Simulation summary

compound & case & functional & remark & result \\
\hline
second intermediate in the aqueous cleavage of the Si-C bond of Si(OH)3-CH2SiH3 (a cluster model of SiC or SiCO) by acid hydrolysis with H3O⁺ & 2 further explicit waters, etchant at 1 mol/L, dissociative path; at this point: with the bond broken and nothing in its place & B3LYP-D4/C-PCM & - & Si-C distance (bond to the leaving group) 3.732 Å \\
gaseous Si(nBu)F3 & - & PBE0-D3(BJ) & - & Si-C distance (centre to ligand) 1.832 Å; Si-F distance (centre to ligand) 1.581 Å; intrinsic atomic orbital charge on the central Si 1.94 e; Bader charge on the central Si 3.20 e \\
transition state in the aqueous cleavage of the Si-C bond of Si(OH)3-CH2SiH3 (a cluster model of SiC or SiCO) by water & 2 further explicit waters, in pure water, direct path with no adduct; at this point: Si-O forms, Si-C breaks and H transfer & B3LYP-D4/C-PCM & - & Si-C distance (bond to the leaving group) 2.769 Å; magnitude of the imaginary frequency 271 cm-1; Si-O distance (forming bond) 1.666 Å; angle between the forming bond and the bond to the leaving group 73 degrees \\
first transition state in the aqueous cleavage of the Si-C bond of SiF-CH2 at a corner of the cage Si4(CH2)6, whose other corners bear H (a cluster model of SiC) by water & 3 further explicit waters, in pure water, associative path; at this point: Si-O forms & B3LYP-D4/C-PCM & - & Si-C distance (bond to the leaving group) 1.940 Å; magnitude of the imaginary frequency 59 cm-1; Si-O distance (forming bond) 1.960 Å; angle between the forming bond and the bond to the leaving group 84 degrees \\
the second transition state in the aqueous cleavage of the Si-C bond of Si(OH)3-CH2CH2SiH3 (a cluster model of SiC or SiCO) by F⁻ & 3 further explicit waters, etchant at 1 mol/L, associative path; at this point: Si-C breaks and H transfer & B3LYP-D4/C-PCM & - & Si-C distance (bond to the leaving group) 2.502 Å; magnitude of the imaginary frequency 1190 cm-1 \\
intermediate in the aqueous cleavage of the Si-C bond of Si(OSiH3)3-CH3 (a cluster model of a low-k organosilicate) by HF2⁻ & 3 further explicit waters, etchant at 1 mol/L, associative path; at this point: adduct & B3LYP-D4/C-PCM & - & Si-C distance (bond to the leaving group) 1.867 Å; Si-F distance (new bond) 1.776 Å; angle between the new bond and the bond to the leaving group 91 degrees \\
transition state of the gas-phase reaction Hf(CH3O)(MeCp)2(CH3) + cyclo[CH2SiH2CH2SiH2] → Hf(CH2SiH2CH2SiH2CH3)(CH3O)(MeCp)2 & singlet path; second reactant: a molecular model of a carbosilane ring of two Si; surface modeled: a low-k organosilicate & ωB97X-D3(BJ) & another of the model's groups binds in the highest saddle, which may lie too low & Si-C distance (forming bond) 2.19 Å; Si-C Mayer bond order (forming bond) 0.53 \\
gaseous SiMe(OEt)2⁺ & singlet, cation of: diethoxo(methyl)silicon & ωB97X-D3(BJ) & - & Si-C distance (center to ligand) 1.814 Å; Si-O distance (center to ligand) 1.567 Å; smallest C-Si-O angle 118 degrees; largest C-Si-O angle 119 degrees; O-Si-O angle 124 degrees \\
intermediate in the aqueous cleavage of the Si-C bond of Si(OH)2F-CH2SiH3 (a cluster model of SiC or SiCO) by water & 3 further explicit waters, in pure water, associative path; at this point: adduct & B3LYP-D4/C-PCM & - & Si-C distance (bond to the leaving group) 1.881 Å \\
the first transition state in the aqueous cleavage of the Si-C bond of Si(OH)2F-CH2SiH3 (a cluster model of SiC or SiCO) by acid hydrolysis with H3O⁺ & 3 further explicit waters, etchant at 1 mol/L, direct path with no adduct; at this point: H transfer & B3LYP-D4/C-PCM & - & Si-C distance (bond to the leaving group) 1.908 Å; magnitude of the imaginary frequency 1012 cm-1 \\
gaseous SiEt3 & - & PBE0-D3(BJ) & - & Si-C distance (centre to ligand) 1.889 Å; intrinsic atomic orbital charge on the central Si 0.80 e; Bader charge on the central Si 2.06 e \\
first transition state in the aqueous oxidation of the Si-C bond of SiF3-CH3 (a cluster model of a low-k organosilicate) by H2O2 & 3 further explicit waters, etchant at 1 mol/L, multistep oxidation; at this point: Si-O forms and H transfer & B3LYP-D4/C-PCM & - & Si-C distance (bond to the leaving group) 1.860 Å; magnitude of the imaginary frequency 281 cm-1; Si-O distance (forming bond) 1.878 Å; angle between the forming bond and the bond to the leaving group 88 degrees \\
gaseous SiMe⁻ & triplet, anion of: methylsilicon & ωB97X-D3(BJ) & - & Si-C distance 1.974 Å \\